compound; space group; case; method; remark; result
polar orthorhombic (Pca21) Hf0.5Zr0.5O2 with Al on 6.25% of the cation sites and compensating vacancies on 1.56% of the O sites; -; epitaxially strained to the (001) plane of the polar phase at +1% biaxial strain, in its own lowest-energy orientation, single Hf15Zr15Al2O63 SQS; r²SCAN+rVV10; -; "volume per cation site 33.51 Å³; mean in-plane stress (positive if tensile) 2.3 GPa"
rock salt GaN with Mg on 16.7% of the cation sites and Sn on 16.7% of the cation sites; -; stress-free, one quasi-random Ga32Mg8Sn8N48 cell; r²SCAN+rVV10; not checked against measurements; lattice constant a 4.300 Å
H2F3⁻-induced splitting of Si(OSiH3)(OH)F-OSiH3 (SiO2 model cluster) at its Si–O bond under aqueous conditions; -; 3 added explicit waters, c(etchant) = 1 mol/L, along the associative path; ωB97M-V/SMD//B3LYP-D4; this method missed its lab check; "Gibbs energy barrier at 25 °C (largest rise from the reactants or any minimum reached first) 34.9 kJ/mol; log10 of the Eyring rate per bond in s⁻¹ (25 °C, 1 mol/L of etchant) 6.7; log10 of the second-order Eyring rate constant per bond in L mol⁻¹ s⁻¹ (25 °C, dilute limit) 6.7"
reaction Si2H6* → 2 SiH3* on Si-terminated C54-TiSi2(111) precovered with 15.4 F per nm²; -; supercell area of 1.36 nm²; harmonic transition-state theory on RPBE//rev-vdW-DF2; "the layer has a lower arrangement that the search missed; the surface itself rearranges; counts from the reactant's rearranged layer; the top may be too high, as its layer is in a higher form than the reactant's; may include a further rebuilding of the surface; only an estimate, as no saddle converged"; log10 of the reaction probability per collision from the gas (300 °C, if the layer doesn't block it) -32.6
Hf0.5Zr0.5O2/SiO2 on Si(001); -; "Si atom (bonded to 4 O at 1.57 to 1.70 Å; 3.5 Å from the defect's centre; 0.9 Å into the amorphous Hf0.5Zr0.5O2 from the SiO2/Hf0.5Zr0.5O2 interface nearest the channel's lower face) at an O vacancy (charge +2; 2.3 Å into the amorphous SiO2 from the SiO2/Hf0.5Zr0.5O2 interface nearest the channel's lower face) in a stack"; HSE06 ΔSCF; "atoms' shifts narrowly missed their lab check; one small model of the interface; includes a wider rearrangement of the stack; atoms move off their sites; the frozen core made Si's shifts 12% too large in test molecules"; core-level Si 2p binding-energy shift (relative to the same atom without the defect) -0.25 eV
In-Zn-O in the amorphous phase (In:Zn at. ratio 1:2); -; O atom (bonded to 2 In and 2 Zn at 1.92 to 2.24 Å), defect-free quenched configuration #4; LAK on r²SCAN geometries; "such values missed their lab check; a learned potential made the glass"; quadrupole coupling C_Q of ¹⁷O -1.93 MHz
the aqueous cleavage of the Si-N bond of Si(OH)F2-NHSiH3 (a cluster model of silicon nitride) by HO2⁻ (keeping its O-O bond); -; 3 further explicit waters, etchant at 1 mol/L, associative path; ωB97M-V/SMD//B3LYP-D4; "this method missed its lab check; a deeper minimum may come first, from which it would be higher; ωB97M-V's Si-N barriers are far below those from measured etch rates"; "gas-phase electronic part of the Gibbs energy barrier at 25 °C 109.7 kJ/mol; continuum solvation part of the Gibbs energy barrier at 25 °C -40.8 kJ/mol; zero-point part of the Gibbs energy barrier at 25 °C -16.4 kJ/mol; thermal enthalpy part of the Gibbs energy barrier at 25 °C 0.9 kJ/mol; entropic (-TΔS) part of the Gibbs energy barrier at 25 °C -7.4 kJ/mol"
α-As2Te3; C2/m; Ti on As's site, on the 4i site with 6 Te neighbours at a mean 2.87 Å; hybrid DFT (HSE06); this method missed its lab check on levels; "zero phonon line (electron capture at charge +1) 0.42 eV; relaxation energy (electron capture at charge +1) 0.18 eV; mean phonon energy (electron capture at charge +1) 16 meV; lower bound on the Huang Rhys factor (electron capture at charge +1) 10.9; classical barrier to nonradiative capture (electron capture at charge +1) 0.08 eV; emission peak if radiative (electron capture at charge +1) 0.24 eV"
rutile tin dioxide; P4_2/mnm, tetragonal; pair made of Ga on the Sn site and Nb on the Sn site, charge +1, spin 1/2, about Cs symmetry, nucleus: O with 1 Ga at 2.17 Å and 2 Sn at 2.19 to 2.21 Å, with the most spin; hybrid DFT (HSE06); -; net p spin on the atom (in its PAW sphere) 0.719 electrons
cobalt aluminide (CoAl); Pm-3m, cubic; one He atom captured by the Co monovacancy, He adjacent to 8 Al and 6 Co, E_f(vacancy) included, reference states: He gas for the solute, pure Co for the removed atom; RPBE on rescaled r²SCAN geometries; "not checked against measurements; run without spin, though r2SCAN would give the crystal moments"; "solution energy (without zero-point energy) 2.98 eV; solution energy (with zero-point energy from r2SCAN) 3.09 eV"
single Al atom adsorbed on Cu(111) at a biaxial strain of −3%; -; -; DFT-PBEsol; not checked against measurements; hopping diffusion barrier in the easiest direction 0.041 eV
Ga-Zn-O in the amorphous phase (Ga:Zn at. ratio 1:2); -; "O atom (neighbours Ga at 1.86 Å (which has 4 O), Ga at 1.88 Å (4 O), Zn at 2.02 Å (4 O); 3.78 Å from the defect) at an O vacancy (charge 0; the missing O was bonded to 1 Ga and 2 Zn; nearest metals Zn at 1.4 Å, Ga at 1.5 Å, Zn at 2.2 Å, Ga at 3.2 Å and Ga at 3.5 Å), broadened by 1 eV, energy scale aligned to the experimental peak of ZnO"; r²SCAN with a full core hole; "not checked against measurements; a learned potential made the glass"; "peak cross-section of the O K-edge absorption (1st of 2 peaks) 1.25 Mb; peak cross-section of the O K-edge absorption (2nd of 2 peaks) 0.39 Mb"
reaction (CH3)2NNH2* → N(CH3)2* + NH2* on Ru(0001) precovered with 1.3 PhEt per nm²; -; 1.59 nm² cell, PhEt: ethylbenzene; rev-vdW-DF2; -; "N-N distance in the transition state (breaking bond) 1.88 Å; magnitude of the transition state's imaginary frequency (rigid slab) 380 cm-1; net Bader charge on the adsorbate in the transition state -0.15 e; zero-point correction to the forward barrier -0.10 eV"
ditantalum silicide (Ta2Si); I4/mcm, tetragonal; freestanding 0.78-nm-thick (101)-oriented thin film, slab of 12 atomic layers cleaved to leave Ta 0.34 Å above the underlying Si plane on each face; RPBE on rescaled r²SCAN geometries; -; density of states at the Fermi level 0.884 states/(eV atom)
lithium fluoride (LiF); Fm-3m, cubic; [100] tensile deformation with full transverse and shear relaxation; DFT (r2SCAN); -; "true tensile stress (at 1% tensile strain) 1.15 GPa; true tensile stress (at 2.5% tensile strain) 2.67 GPa; true tensile stress (at 5% tensile strain) 4.55 GPa; true tensile stress (at 7.5% tensile strain) 5.79 GPa"
dissociative ionization of gaseous SnCl4(PH3) into SnCl3(PH3) + Cl⁺ + 2 e⁻ by electron impact; -; -; CCSD(T)//ωB97X-D3(BJ); not checked against measurements; thermochemical threshold energy at 0 K 16.40 eV
gas-phase dissociation Nb(tBu)F4 → NbF4 + tBu; -; -; ωB97M-V//ωB97X-D3(BJ); not checked against measurements; bond dissociation energy at 0 K 1.96 eV
adsorbate-free Co (0001) facet; -; "C atom (bonded to 3 H and C; one of 2 alike) of intact adsorbed iPrOH, 1.19 nm⁻² coverage"; RPBE ΔSCF on r²SCAN+rVV10 geometries; "not checked against measurements; the hole is probably overscreened in this small cell"; core-level C 1s binding-energy shift (relative to C bonded to 3 H and C in gaseous iPrOH, a mean over 2 such atoms, after adding the adsorbate-free surface's work function) -0.95 eV
diffusion of subsurface H toward the Mo(110) surface; -; adsorbed hydrogen at 10.7 atoms per nm² (6 per cell), only the most loosely bound atom below the surface, moving from its most favorable site between 2.15 and 4.3 Å deep to the most favorable one at most 2.15 Å deep; rev-vdW-DF2; "not checked against measurements; not the effective barrier, as the route passes a lower minimum that would trap the atom"; energy of the saddle point relative to the starting site (without zero-point energy) 0.32 eV
In-Zn-O in the amorphous phase (In:Zn at. ratio 1:5); -; "O atom (neighbours Zn at 1.94 Å (which has 4 O), Zn at 1.95 Å (4 O), In at 2.11 Å (5 O); 3.9 Å from the defect) at an O vacancy (charge 0; the missing O was bonded to 1 In and 3 Zn; nearest metals Zn at 1.6 Å, Zn at 2.1 Å, Zn at 2.3 Å, In at 2.6 Å and Zn at 3.3 Å), broadened by 1 eV, energy scale aligned to the experimental peak of ZnO"; r²SCAN with a full core hole; "such values missed their lab check; a learned potential made the glass"; "onset of the O K-edge absorption (where the cross-section reaches 0.25 Mb) 531.11 eV; centroid of the O K-edge absorption (over 528 to 548 eV) 538.46 eV; peak energy of the O K-edge absorption (1st of 3 peaks) 534.5 eV; peak energy of the O K-edge absorption (2nd of 3 peaks) 537.7 eV; peak energy of the O K-edge absorption (3rd of 3 peaks) 543.4 eV"
non-crystalline Ga2O3; -; "O atom (bonded to 3 Ga; 3.76 Å from the defect) at an O vacancy holding two H (charge +2; as one H on metal and a hydroxyl; the missing O was bonded to 3 Ga; nearest metals Ga at 1.7 Å, Ga at 2.1 Å, Ga at 2.9 Å, Ga at 3.3 Å and Ga at 3.4 Å)"; DFT (r2SCAN); "not checked against measurements; a learned potential made the glass; without the cell's charged background, about 0.2 eV higher per unit of positive charge; with the core hole its sign may differ"; "initial-state O 1s binding-energy shift (relative to its element's mean in the defect-free film) -0.09 eV; initial-state O 1s binding-energy shift (relative to the same atom without the defect) 0.09 eV"
zirconium silicate (ZrSiO4); I4_1/amd, tetragonal; Pd on the Si site; DD-RSH-CAM; -; emission width at 300 K (hole capture at charge -2) 0.72 eV
β-ZrF4(100); -; ligand transfer F* + TiBr4 → Br* + TiFBr3, which hands Br to a top Zr atom (originally bonded to 6 F), 1.54 nm² cell; HSE06-D3(BJ)//r²SCAN+rVV10; "r2SCAN+rVV10 missed its lab check on barriers; a higher saddle may lie on the way; the saddle may be that of another motion"; "activation barrier (from the adsorbed state) 0.17 eV; transition-state energy (relative to the separated reactants) -0.77 eV; reverse barrier (from the adsorbed products) 0.06 eV"
HF2⁻-induced splitting of Sn(OH)3-OSn(OH)3 (SnO2 model cluster) at its Sn–O bond under aqueous conditions; -; extra explicit waters: 3, etchant: 1 M, path: new group binds to the metal first; ωB97M-V/SMD//B3LYP-D4; "this method missed its lab check; the change with temperature is unreliable; the metal has fewer neighbors than in many solids, so may react far more easily than its film; the metal may hold too few waters; ωB97M-V's barriers on metals are below measured ones; forms with a further bridge, which can be much lower, were left out"; "Gibbs energy barrier at 80 °C (largest rise from the reactants or any minimum reached first) 53.8 kJ/mol; log10 of the Eyring rate per bond in s⁻¹ (80 °C, 1 mol/L of etchant) 4.9"